First-principles data

When an In atom (bonded to 5 O; 2.89 Å from the defect) at interstitial H (charge -1; as H on metal; nearest metals Zn at 1.7 Å, In at 2.1 Å, Zn at 2.9 Å, In at 2.9 Å and Ga at 3.3 Å) in low-density a-InGaZnO4 model with ρ = 4.75 g·cm⁻³ is calculated with DFT (r2SCAN) (remark: not checked against measurements; a learned potential made the glass; usually not the lowest form at this charge; without the cell's charged background, about 0.2 eV higher per unit of positive charge; with the core hole its sign may differ), the initial-state ΔBE(In 1s) vs. the In mean in the defect-free film is 0.04 eV and the initial-state In 1s core-level shift (CLS) from the same atom's binding energy in the pristine structure is 0.01 eV.